r2SCAN+rVV10 gives the SiH3(NiPr2)/cubic TaN(100) adsorption system (bare surface, distorted) (molecular adsorption, coverage 0.65 nm⁻²) (remark: this method missed its lab check; the thin slab distorts; the surface is metastable, as it has a lower form; at best metastable, as a reacted form is lower in r2SCAN+rVV10) an adsorption energy (negative if bound) of -2.01 eV.